{"compound": "AlF4NO", "space_group": "P21, monoclinic", "method": "BSE on r2SCAN", "O K-edge linear dichroism [Mb]": 14.05, "energy of the first O K-edge peak below the conduction band minimum (BSE) [eV]": 6.9}
{"compound": "CaHgO6Ti2", "space_group": "Cmcm, orthorhombic", "method": "r2SCANh", "remark": "without LO-TO splitting", "highest-frequency Γ mode without LO–TO splitting [cm⁻¹]": 811}